Calculated properties

r²SCAN+D3(BJ) gives the neutral Gaᵢ defect in ordered GaTe₀.₂₅Se₀.₇₅ in P2₁/m, no. 11 (32-site supercell) a largest shift of a host atom of 0.181 Å.
r2SCAN predicts that a neutral Cu interstitial in CuHg2GaTe4 in I-4 (32-atom cell) has a largest shift of a host atom of 0.407 Å.
r2SCAN gives the neutral Oᵢ defect in Zr₅CSb₃ in P6₃/mcm, no. 193 (36-site supercell) a largest shift of a host atom of 0.306 Å.
r2SCAN gives the neutral V_La defect (17-fold site) in La₂RhPtZn₄ in Amm2, no. 38 (32-site supercell) a largest shift of a host atom of 0.357 Å.
PBEsol predicts that the neutral Hᵢ defect in UBiTe in P4/nmm, no. 129 (24-site supercell) has a largest shift of a host atom of 0.183 Å.
r2SCAN predicts that the neutral Crᵢ defect in TaCr₃S₈ in R3̄m, no. 166 (24-site supercell) has a largest shift of a host atom of 0.108 Å.
r2SCAN gives the neutral Hᵢ defect in Hf₄NbC₂N₃ in I4mm, no. 107 (50-site supercell) a largest shift of a host atom of 0.154 Å.
r2SCAN predicts that the neutral Nᵢ defect in ordered Hf₀.₅Ti₂.₅VN₂ in Pm, no. 6 (36-site supercell) has a largest shift of a host atom of 0.132 Å.